Task: estimate the DFT (r2SCAN) result for AgScCr2O8 (I-4m2).
Answer: vibrational free energy (50 K) 70 meV/atom, vibrational free energy (100 K) 68 meV/atom, vibrational free energy (200 K) 57 meV/atom, vibrational free energy (298 K) 38 meV/atom, vibrational free energy (600 K) -55 meV/atom and vibrational free energy (1000 K) -233 meV/atom